First-principles data

We ran HISS on interstitial Ag in β-Si3N4 (P63/m) (net spin 0 μB at charge +1 and 1 μB at charge 0) (remark: such values missed their lab check) and found that its vertical emission energy for radiative electron capture at charge state +1 is 0.56 eV, its E_abs for electron photoemission to the conduction band from q = 0 (vertical) is 2.30 eV, its vertical luminescence energy for valence-band hole capture, initial defect charge 0 is 4.32 eV and its vertical absorption energy for exciting a valence band electron to the defect at charge +1 is 6.07 eV.
When Se on O's site in monoclinic HfO2 (P21/c) (on the O site with 3 Hf neighbours at a mean 2.08 Å, net spin 1 μB at charge +3 and 0 μB at charge +2) is calculated with HISS (remark: it has rearranged away from the named sites; one charge is never the lowest (negative U); the host also self-traps holes; such values missed their lab check), the vertical luminescence energy for valence-band hole capture, initial defect charge +2 is 0.43 eV and the vertical absorption energy for exciting a valence band electron to the defect at charge +3 is 2.91 eV.
We ran DD-r2SCAN on the Ga_Si-v_Si associate in diamond cubic silicon (Fd-3m) (spin magnetic moments of 1 and 2 μB in charge states 0 and -1, respectively) (remark: the spin is unsure; such values missed their lab check) and found that its vertical emission energy for radiative electron capture at charge state 0 is 0.36 eV, its E_abs for electron photoemission to the conduction band from q = -1 (vertical) is 0.68 eV, its vertical luminescence energy for valence-band hole capture, initial defect charge -1 is 0.47 eV and its vertical absorption energy for exciting a valence band electron to the defect at charge 0 is 0.79 eV.
When Be_C in 4H-silicon carbide (P63mc) (at the k site of C, total magnetic moment 2 μ_B for q = 0 and 1 μ_B for q = -1) is calculated with HSE06 (remark: the same atoms are lower as another defect; the spin is unsure; such energies were too low in their lab check), the vertical emission energy for radiative electron capture at charge state 0 is 1.05 eV, the E_abs for electron photoemission to the conduction band from q = -1 (vertical) is 1.92 eV, the vertical luminescence energy for valence-band hole capture, initial defect charge -1 is 1.23 eV and the vertical absorption energy for exciting a valence band electron to the defect at charge 0 is 2.09 eV.
We ran DD-r2SCAN on Si_N in wurtzite gallium(III) nitride (spin magnetic moments of 2 and 1 μB in charge states +1 and 0, respectively) (remark: one charge is never the lowest (negative U); the same atoms are lower as another defect; such values missed their lab check) and found that its vertical emission energy for radiative electron capture at charge state +1 is 1.72 eV, its E_abs for electron photoemission to the conduction band from q = 0 (vertical) is 2.80 eV, its vertical luminescence energy for valence-band hole capture, initial defect charge 0 is 0.90 eV and its vertical absorption energy for exciting a valence band electron to the defect at charge +1 is 1.98 eV.
We ran DD-r2SCAN on the C_Si-v_Si associate in zincblende SiGe (chemically ordered alloy, total spin moment of 1 μ_B in the -1 charge state and 0 μ_B in the -2 charge state) (remark: the spin is unsure; the same atoms are lower as another defect; a lower electronic state was found; such values missed their lab check) and found that its vertical emission energy for radiative electron capture at charge state -1 is 0.11 eV, its E_abs for electron photoemission to the conduction band from q = -2 (vertical) is 0.48 eV, its vertical luminescence energy for valence-band hole capture, initial defect charge -2 is 0.62 eV and its vertical absorption energy for exciting a valence band electron to the defect at charge -1 is 0.99 eV.
We ran DD-r2SCAN on P_O in rocksalt magnesia (spin magnetic moments of 1 and 0 μB in charge states 0 and -1, respectively) (remark: such values missed their lab check) and found that its vertical emission energy for radiative electron capture at charge state 0 is 3.20 eV, its E_abs for electron photoemission to the conduction band from q = -1 (vertical) is 5.47 eV, its vertical luminescence energy for valence-band hole capture, initial defect charge -1 is 3.15 eV and its vertical absorption energy for exciting a valence band electron to the defect at charge 0 is 5.42 eV.
We ran DD-r2SCAN on Fe_Al in α-aluminum oxide (R-3c) (net spin moment: 2 μB for charge +1, 3 μB for charge 0, metastable defect configuration for charge 0) (remark: a lower electronic state was found; such values missed their lab check) and found that its vertical emission energy for radiative electron capture at charge state +1 is 6.11 eV, its E_abs for electron photoemission to the conduction band from q = 0 (vertical) is 8.90 eV, its vertical luminescence energy for valence-band hole capture, initial defect charge 0 is 1.25 eV and its vertical absorption energy for exciting a valence band electron to the defect at charge +1 is 4.04 eV.
We ran HISS on v_O in monoclinic zirconium dioxide (P21/c) (O site type: 3 × Zr at mean 2.09 Å, spin polarization 0 μB at q = +2 and 1 μB at q = +1) (remark: such values missed their lab check) and found that its vertical emission energy for radiative electron capture at charge state +2 is 0.65 eV and its E_abs for electron photoemission to the conduction band from q = +1 (vertical) is 3.09 eV.